Computed values

r2SCAN with a full core hole predicts that an O atom (neighbours In at 2.07 Å (which has 6 O), In at 2.10 Å (5 O), In at 2.12 Å (5 O); 2.43 Å from the defect) at an O vacancy (charge +2; the missing O was bonded to 2 In, 1 Ga and 1 Zn; nearest metals Zn at 2.2 Å, In at 2.5 Å, In at 2.6 Å, Ga at 3.0 Å and Ga at 3.3 Å) in InGaZnO4 in a low-density amorphous state at 5.53 g/cm³ (remark: such values missed their lab check; a learned potential made the glass; includes a lasting rearrangement of the glass) has an O K-edge XAS onset shift vs. the same atom in the defect-free structure of -0.61 eV and an O K-edge XANES centroid shift (same atom, with defect minus without) of -0.27 eV.